ScCu2InO4 (C2/m), under uniaxial strain of +3% in the [001] direction, other dimensions fixed; PBEsol (remark: doubtful); static dielectric constant: 12
Co3Fe (C2/m); EAM (force field); volume: 11 Å³/atom
Ga3PAsSb (Imm2); PBE; formation energy: -0.3 eV/atom
ordered Zr0.5Ti0.5Se2, sheet; PBE; work function: 5.5 eV